Simulation summary

compound & symmetry & system & method & remark & result \\
\hline
intermetallic Cu₃In & P6₃/mmc & - & MS-B86bl & - & electronic DOS in a window of about ±0.2 eV centered on the Fermi energy 0.306 states/eV per atom \\
magnesium lanthanum tin oxide (MgLa₂SnO₆) & R-3 & +0.8% strain applied along the [0001] axis & optPBE-vdW & - & calculated direct gap E_g,dir 4.061 eV \\
magnesium cadmium oxide (Mg₂CdO₃) & C2/c & - & r²SCAN & - & ρ 5.417 g/cm³; mean nearest-neighbour (NN) spacing 2.112 Å; lattice constant a 5.418 Å; length of lattice vector b 9.358 Å; c-axis length 5.366 Å; lattice angle β of the conventional cell 109.6 degrees \\
palmierite-type barium orthovanadate & - & 8 GPa & r²SCAN & - & lowest q = 0 optical phonon frequency ν_opt (minus sign if imaginary) 55.37 cm^-1; relative permittivity ε_r (electronic contribution, averaged over directions) 3.874; direction-averaged n(0) 1.968; birefringence (n_e − n_o) 0.014 \\
barium palladium telluride (BaPdTe) & F-43m & - & r²SCAN & doubtful & lowest q = 0 optical phonon frequency ν_opt (minus sign if imaginary) 24.22 cm^-1 \\
lead niobate & C2/m & - & r²SCAN & - & heat of formation -2.59 eV per atom \\
intermetallic NiCu & Pm-3m & - & WC & - & net magnetic moment μ 0.08 μB/atom \\
GeSnS₂Se₂ & Pm & - & DFT-LDA & doubtful: it includes the strain energy of another functional's geometry & heat of formation -0.30 eV per atom \\